[r²SCAN+rVV10] free-standing wz-AlN(0001) (bulk space group P6_3mc, thickness of 6 cation layers), 2×2 cell, with 3 × (F⁻ added on the positive face and H⁺ added on the negative face) per 33 Å² cell (remark: not checked against measurements): mean bond length of N bound to 3 cations (at the polarization's negative face) = 1.81 Å, mean Bader charge of N bound to 3 cations (at the polarization's negative face) = -2.36 e, mean bond length of NH bound to 3 cations (at the polarization's negative face) = 1.90 Å, mean Bader charge of NH bound to 3 cations (at the polarization's negative face) = -1.63 e